Calculated properties

Ru in Fm-3m, in tension along [111], other stresses relaxed by PBEsol -> true stress at 1% elongation 6.11 GPa, true stress at 2.5% elongation 14.6 GPa